DFT results

With r²SCAN, we obtain for Cd_Mg in magnesium platinum antimonide Mg2Pt9Sb in P4/mmm (1 in every 8 substituted) a lattice parameter along the a axis of 3.961 Å, a lattice constant c of 12.00 Å, a doped-site bond distance d_avg, averaged over the 12 nearest neighbours of 2.823 Å and a change in average atomic volume of 0.509 %.
With r²SCAN, we obtain for Si_P (site 3 of 3) in strontium platinum phosphide SrPt4P6 in C2/c (1 in every 24 substituted) a lattice parameter along the a axis of 8.338 Å, a cell parameter along the b axis of 8.001 Å, a lattice constant c of 11.50 Å, a doped-site bond distance d_avg, averaged over the 4 nearest neighbours of 2.381 Å and a change in average atomic volume of 0.338 %.
Calculations on C_N in zirconium nitride Zr4N in Pm-3m (1 in every 8 substituted) with r²SCAN yield a lattice parameter along the a axis of 4.573 Å, a doped-site bond distance d_avg, averaged over the 6 nearest neighbours of 2.307 Å and a change in average atomic volume of 0.585 %.
With r²SCAN, we obtain for Ge_C (site 3 of 5) in Nb2Si3C5 in P3m1 (1 in every 20 substituted) a lattice parameter along the a axis of 3.182 Å, a lattice constant c of 13.94 Å, a doped-site bond distance d_avg, averaged over the 4 nearest neighbours of 2.394 Å and a change in average atomic volume of 2.701 %.
With r²SCAN, we obtain for Ti_Nb (next to 2 Nb, 4 Ni and 6 Rh) in NbRhNi intermetallic in Amm2 (25% Ti substitution) a lattice parameter along the a axis of 3.870 Å, a cell parameter along the b axis of 3.564 Å, a lattice constant c of 12.03 Å, a doped-site bond distance d_avg, averaged over the 12 nearest neighbours of 2.721 Å and a change in average atomic volume of -1.459 %.
With GGA-PBEsol, we obtain for Au3In2Bi intermetallic in Cmcm a lattice parameter along the a axis of 12.96 Å, a cell parameter along the b axis of 7.668 Å, a lattice constant c of 5.549 Å, a ρ of 12.40 g/cc, an average distance from each atom to its closest neighbor of 2.816 Å and a minimum nearest-neighbour distance of 2.774 Å.
With r²SCAN, we obtain for Si_Al (site 2 of 4) in Hf3NbAl8 intermetallic in Cm (1 in every 24 substituted) a lattice parameter along the a axis of 9.021 Å, a cell parameter along the b axis of 5.210 Å, a lattice constant c of 9.020 Å, a doped-site bond distance d_avg, averaged over the 6 nearest neighbours of 2.604 Å and a change in average atomic volume of -0.627 %.
With r²SCAN, we obtain for As substituting for P in Cr4GeC2P in P-6m2 (1 in 4) a lattice parameter along the a axis of 3.000 Å, a lattice constant c of 11.54 Å, a doped-site bond distance d_avg, averaged over the 6 nearest neighbours of 2.488 Å and a change in average atomic volume of -0.438 %.
With r²SCAN, we obtain for Sc2MnPt9 intermetallic in P4/mmm a lattice parameter along the a axis of 3.955 Å and a lattice constant c of 11.88 Å.
Calculations on MnHgC4N4Se4 in P1 with r²SCAN yield a lattice parameter along the a axis of 4.812 Å, a cell parameter along the b axis of 8.461 Å and a lattice constant c of 8.461 Å.
With r²SCAN, we obtain for the yttrium rhodium silicide Y2RhSi2 in C2/m a lattice parameter along the a axis of 10.57 Å, a cell parameter along the b axis of 4.208 Å, a lattice constant c of 10.07 Å, a ρ of 5.692 g/cc, an average distance from each atom to its closest neighbor of 2.644 Å and a β angle of the conventional unit cell of 118.7 deg.
With r²SCAN, we obtain for Ca2CuAl3 intermetallic in P63/mmc a lattice parameter along the a axis of 5.619 Å, a lattice constant c of 8.773 Å, a ρ of 3.111 g/cc, an average distance from each atom to its closest neighbor of 2.871 Å and a minimum nearest-neighbour distance of 2.712 Å.